Simulation summary

Within r²SCAN, AlInPd2 (Fm-3m, cubic) (remark: doubtful: two programs disagree under PBEsol) is found to have a resistivity at 300 K of 9.7 μΩ cm. AlPdSr2 (R3m, rhombohedral) was studied in r²SCAN, where its resistivity at 300 K equals 27.7 μΩ cm. Y2Ru3Ni (R-3m) was studied in r²SCAN, where its resistivity at 300 K equals 37.3 μΩ cm. Within GGA-PBEsol, V2CP MAX phase (P63/mmc) is found to have a resistivity at 300 K of 18.9 μΩ cm. Within GGA-PBEsol, TaPd2Ga (P4/mmm) is found to have a resistivity at 300 K of 17.3 μΩ cm. Zn2PdRu (Fm-3m, cubic) was studied in r²SCAN, where its resistivity at 300 K equals 5.9 μΩ cm. Al2AgAu2Mg (P-3m1, trigonal) was studied in r²SCAN, where its resistivity at 300 K equals 8.7 μΩ cm. Ta2GaC (R3m) was studied in GGA-PBEsol, where its resistivity at 300 K equals 16.0 μΩ cm.